Simulation summary

Compound  Case  Theory  Remark  q_Bader(ads) [e]  Adsorbate-induced work function change [eV]  Harmonic ν_max of the adsorbate [cm^-1]
CH2OH adsorbed on Ir(111) precovered with 1.9 (Cp) per nm²  1.61 nm² cell  rev-vdW-DF2  the layer has a lower arrangement that the search missed  -0.14  -0.08  3397
TaF5 adsorbed on Si-terminated TaSi2(10-12) precovered with 6.5 I per nm²  slab cell with a surface area of 1.53 nm²  rev-vdW-DF2  the surface itself rearranges; an adsorbed state may be short-lived; the search may have missed a lower arrangement of the layer  -0.20  0.46  683
AlH3(N(CH3)3)* on Al/Sc-terminated Al3Sc(111) precovered with 3.4 N(CH3)2 nm⁻²  slab cell with a surface area of 1.16 nm²  rev-vdW-DF2  the layer rearranges into a higher form than its reference, and a lower one may exist; an adsorbed state may be short-lived  -0.41  -0.55  3050
N2H4* on I-precovered Mo(110), 6.2 I nm⁻²  slab cell with a surface area of 1.12 nm²  rev-vdW-DF2  -  0.05  -0.29  3328